{"formula": "HfSi on a Si(110) substrate, with In segregation", "xc": "r²SCAN with HSE06 band edges", "remark": "this method failed its lab check", "Schottky barrier to the conduction band [eV]": 0.40, "Schottky barrier to the valence band [eV]": 0.72}
{"formula": "PdSn4 on a GaP(001) substrate", "xc": "r²SCAN with HSE06 band edges", "remark": "this method failed its lab check", "Schottky barrier to the conduction band [eV]": 1.23, "Schottky barrier to the valence band [eV]": 1.00}
{"formula": "monoclinic Sc2Si2O7(010) contacted by cubic AuZn(100)", "xc": "r²SCAN+rVV10 with HSE06 band edges", "remark": "this method failed a lab check: a barrier's change between two metals on one substrate", "Schottky barrier to the conduction band [eV]": 1.71, "Schottky barrier to the valence band [eV]": 4.68}
{"formula": "rhombohedral SmSI(0001) contacted by hexagonal Dy(10-10)", "xc": "r²SCAN+rVV10 with HSE06 band edges", "remark": "this method failed a lab check: a barrier's change between two metals on one substrate; 4f levels left out", "Schottky barrier to the conduction band [eV]": 0.30, "Schottky barrier to the valence band [eV]": 2.87}
{"formula": "monoclinic HfZrO4(001) [ferroelectric hafnia (100)] contacted by tetragonal WSi2(001)", "xc": "r²SCAN+rVV10 with HSE06 band edges", "remark": "this method failed a lab check: a barrier's change between two metals on one substrate", "Schottky barrier to the conduction band [eV]": 1.50, "Schottky barrier to the valence band [eV]": 4.22}
{"formula": "Nb3Au on an α-Ga2O3(11-20) substrate", "xc": "r²SCAN with HSE06 band edges", "remark": "this method failed its lab check", "Schottky barrier to the conduction band [eV]": 0.58, "Schottky barrier to the valence band [eV]": 4.05}
{"formula": "monoclinic AlNbO4(001) contacted by cubic TiC(100)", "xc": "r²SCAN+rVV10 with HSE06 band edges", "remark": "this method failed a lab check: a barrier's change between two metals on one substrate", "Schottky barrier to the conduction band [eV]": 1.45, "Schottky barrier to the valence band [eV]": 3.67}
{"formula": "TiO2(112) (I4_1/amd) contacted by cubic ZrIr3(100)", "xc": "r²SCAN+rVV10 with HSE06 band edges", "remark": "this method failed a lab check: a barrier's change between two metals on one substrate", "Schottky barrier to the conduction band [eV]": 0.62, "Schottky barrier to the valence band [eV]": 2.97}
{"formula": "hexagonal MoSe2(0001) contacted by face-centered cubic Pd(111)", "xc": "r²SCAN+rVV10 with HSE06 band edges", "remark": "this method failed a lab check: a barrier's change between two metals on one substrate", "Schottky barrier to the conduction band [eV]": 0.79, "Schottky barrier to the valence band [eV]": 0.61}
{"formula": "Ho on a GaAs(110) substrate", "measured": "Ho on GaAs: Schottky barrier for electrons = 0.74 eV (film, 1e+16 carriers per cm³, MOCVD-grown GaAs, metal deposited in UHV, I-V)", "xc": "r²SCAN with HSE06 band edges", "remark": "this method failed a lab check: a barrier's change between two contacts on one III–V crystal; this method failed a lab check: a barrier's change between two nitrides or other such compounds on Si or Ge; 4f levels left out", "Schottky barrier to the conduction band [eV]": 0.67, "Schottky barrier to the valence band [eV]": 0.56}
{"formula": "tetragonal CuGaS2(101) contacted by cubic ZrIr3(110)", "xc": "r²SCAN+rVV10 with HSE06 band edges", "remark": "this method failed a lab check: a barrier's change between two metals on one substrate", "Schottky barrier to the conduction band [eV]": 1.48, "Schottky barrier to the valence band [eV]": 0.70}
{"formula": "La(001) on a Ta2O5(100) substrate", "xc": "r²SCAN+rVV10 with HSE06 band edges", "Schottky barrier to the conduction band [eV]": 0.39}
{"formula": "PtZn on an InAlAs2(001) substrate", "xc": "r²SCAN with HSE06 band edges", "remark": "this method failed its lab check", "Schottky barrier to the conduction band [eV]": 0.51, "Schottky barrier to the valence band [eV]": 0.85}
{"formula": "rhombohedral RbSmS2(10-14) contacted by CsCl-type VTc(110)", "xc": "r²SCAN+rVV10 with HSE06 band edges", "remark": "this method failed a lab check: a barrier's change between two metals on one substrate; 4f levels left out", "Schottky barrier to the conduction band [eV]": 0.57, "Schottky barrier to the valence band [eV]": 2.52}
{"formula": "Pm-3m ZrRu(110) on Cc Cu2GeSe3(010)", "xc": "r²SCAN+rVV10 with HSE06 band edges", "remark": "this method failed a lab check: a barrier's change between two metals on one substrate", "Schottky barrier to the conduction band [eV]": -0.14, "Schottky barrier to the valence band [eV]": 0.62}
{"formula": "tetragonal Cs2HgO2(001) contacted by tetragonal Nb5Si3(100)", "xc": "r²SCAN+rVV10 with HSE06 band edges", "remark": "this method failed a lab check: a barrier's change between two metals on one substrate", "Schottky barrier to the conduction band [eV]": 0.44, "Schottky barrier to the valence band [eV]": 2.97}
{"formula": "Er2Pt on an AlN(0001) substrate", "xc": "r²SCAN with HSE06 band edges", "remark": "this method failed its lab check; 4f levels left out", "Schottky barrier to the conduction band [eV]": 2.67, "Schottky barrier to the valence band [eV]": 2.94}
{"formula": "Al3Sc(111) on a NaF(001) substrate", "xc": "r²SCAN+rVV10 with HSE06 band edges", "Schottky barrier to the conduction band [eV]": 2.89}
{"formula": "a-Si0.8Zr0.2O2 in contact with 1L-MoS2", "xc": "r²SCAN with hybrid band edges", "remark": "a learned potential made the glass; this method failed its lab check", "conduction-band offset ΔEc (Si0.8Zr0.2O2 relative to MoS2) [eV]": 2.997, "valence-band offset ΔEv (barrier for holes) [eV]": 3.896}
{"formula": "hexagonal MoS2(0001) contacted by orthorhombic PtGe2(110)", "xc": "r²SCAN+rVV10 with HSE06 band edges", "remark": "this method failed a lab check: a barrier's change between two metals on one substrate", "Schottky barrier to the conduction band [eV]": 0.49, "Schottky barrier to the valence band [eV]": 0.96}
{"formula": "Ti3Ga on AlN(0001)", "xc": "r²SCAN with HSE06 band edges", "remark": "this method failed its lab check", "Schottky barrier to the conduction band [eV]": 2.60, "Schottky barrier to the valence band [eV]": 3.01}
{"formula": "monoclinic HfO2(11-1) contacted by cubic LaSb(100)", "xc": "r²SCAN+rVV10 with HSE06 band edges", "remark": "this method failed a lab check: a barrier's change between two metals on one substrate", "Schottky barrier to the conduction band [eV]": 1.66, "Schottky barrier to the valence band [eV]": 4.01}
{"formula": "ZrGe2 on a H-terminated diamond(001) substrate", "xc": "r²SCAN with HSE06 band edges", "remark": "this method failed its lab check", "Schottky barrier to the conduction band [eV]": 4.89, "Schottky barrier to the valence band [eV]": 0.40}
{"formula": "Ti5Sn3 on an AlGaN2(000-1) substrate", "xc": "r²SCAN with HSE06 band edges", "remark": "this method failed its lab check", "Schottky barrier to the conduction band [eV]": 1.67, "Schottky barrier to the valence band [eV]": 2.52}